DFT results

tetragonal ZrO2 (P42/nmc) doped with nitrogen on 3.12% of the anion sites, charge-balanced by oxygen vacancies on 1.56% of the O sites, lattice-matched to the (111) plane of the polar phase at +2% biaxial strain, in its own lowest-energy orientation, Zr32O61N2 supercell by DFT-PBEsol (remark: the same calculation in r2SCAN+rVV10 missed its lab check; the tetragonal cell is distorted, and is tetragonal only on average) → energy relative to the polar Pca21 film 2.8 meV per formula unit
orthorhombic antipolar HfO2 (space group No. 61, Pbca) containing lanthanum on 6.25% of its cation sites and charge-balancing oxygen vacancies on 1.56% of its O sites, epitaxial constraint: polar phase (111), biaxial strain -1%, orientation of lowest energy for this phase, 1 SQS, Hf30La2O63 by r2SCAN+rVV10 (remark: not checked against measurements) → energy relative to the polar Pca21 film -10.5 meV per formula unit
polar orthorhombic (Pca21) Hf0.5Zr0.5O2 with Sr on 6.25% of the cation sites and compensating vacancies on 3.12% of the O sites, clamped to the polar phase's (111) plane at -2% biaxial strain, in its own lowest orientation, one quasi-random Hf15Zr15Sr2O62 cell by HSE06 on r2SCAN+rVV10 geometries (remark: not checked against measurements) → energy relative to the polar Pca21 film 0.0 meV per formula unit
orthorhombic antipolar HfO2 (space group No. 61, Pbca) containing gadolinium on 6.25% of its cation sites and charge-balancing oxygen vacancies on 1.56% of its O sites, epitaxial constraint: polar phase (001), biaxial strain 0%, orientation of lowest energy for this phase, 1 SQS, Hf30Gd2O63 by HSE06 on r2SCAN+rVV10 geometries (remark: not checked against measurements) → energy relative to the polar Pca21 film -11.6 meV per formula unit
orthorhombic (oIII, Pca2_1) ZrO2 with 3.12% of its oxygen sites left vacant without charge compensation, lattice-matched to the (001) plane of the polar phase at 0% biaxial strain, in its own lowest-energy orientation, Zr32O62 supercell by HSE06 on r2SCAN+rVV10 geometries (remark: not checked against measurements) → energy relative to the polar Pca21 film 0.0 meV per formula unit
tetragonal (P42/nmc) phase of HfO2 doped with Gd on 12.5% of cation sites, with 3.12% of the O sites vacant for charge compensation, epitaxial constraint: polar phase (001), biaxial strain +2%, orientation of lowest energy for this phase, 1 SQS, Hf28Gd4O62 by HSE06 on r2SCAN+rVV10 geometries (remark: the same calculation in r2SCAN+rVV10 missed its lab check; the tetragonal cell is distorted, and is tetragonal only on average) → energy relative to the polar Pca21 film -4.8 meV per formula unit
antipolar orthorhombic (Pbca) ZrO2 with Ga on 6.25% of the cation sites and compensating vacancies on 1.56% of the O sites, clamped to the polar phase's (001) plane at -1% biaxial strain, in its own lowest orientation, one quasi-random Zr30Ga2O63 cell by r2SCAN+rVV10 (remark: not checked against measurements) → energy relative to the polar Pca21 film -1.8 meV per formula unit
monoclinic (P21/c) ZrO2 with Ti on 12.5% of the cation sites, clamped to the polar phase's (001) plane at 0% biaxial strain, in its own lowest orientation, one quasi-random Zr28Ti4O64 cell by DFT-PBEsol (remark: not checked against measurements) → energy relative to the polar Pca21 film -50.8 meV per formula unit
Hf0.5Zr0.5O2 (Pbcn, SG 60), epitaxial constraint: polar phase (011), biaxial strain +2%, orientation of lowest energy for this phase, 1 SQS, Hf16Zr16O64 by DFT-r2SCAN (remark: not checked against measurements) → energy relative to the polar Pca21 film 65.7 meV per formula unit
P21/c monoclinic phase of Hf0.5Zr0.5O2 with Al dopants on 6.25% of cation sites and Ta co-dopants on 6.25%, epitaxial constraint: polar phase (001), biaxial strain 0%, orientation of lowest energy for this phase, 1 SQS, Hf14Zr14Al2Ta2O64 by HSE06 on r2SCAN+rVV10 geometries (remark: not checked against measurements) → energy relative to the polar Pca21 film -43.4 meV per formula unit
La-doped polar orthorhombic ZrO2 (Pca2₁) with La on 6.25% of cation sites and charge-compensating vacancies on 1.56% of O sites, epitaxial constraint: polar phase (111), biaxial strain -3%, orientation of lowest energy for this phase, 1 SQS, Zr30La2O63 by r2SCAN+rVV10 (remark: not checked against measurements) → energy relative to the polar Pca21 film -1.3 meV per formula unit
tetragonal (P42/nmc) ZrO2 with uncompensated O vacancies on 1.56% of the O sites, lattice-matched to the (111) plane of the polar phase at -2% biaxial strain, in its own lowest-energy orientation, Zr32O63 supercell by DFT-PBEsol (remark: the same calculation in r2SCAN+rVV10 missed its lab check) → energy relative to the polar Pca21 film 4.9 meV per formula unit
polar o-HfO2 with 6.25% of the cations replaced by Sn, epitaxial constraint: polar phase (111), biaxial strain -2%, orientation of lowest energy for this phase, 1 SQS, Hf30Sn2O64 by DFT-r2SCAN (remark: not checked against measurements) → energy relative to the polar Pca21 film -0.5 meV per formula unit
polar orthorhombic (Pca21) Hf0.5Zr0.5O2 with Ce on 12.5% of the cation sites, clamped to the polar phase's (111) plane at +2% biaxial strain, in its own lowest orientation, one quasi-random Hf14Zr14Ce4O64 cell by r2SCAN+rVV10 (remark: not checked against measurements) → energy relative to the polar Pca21 film 0.0 meV per formula unit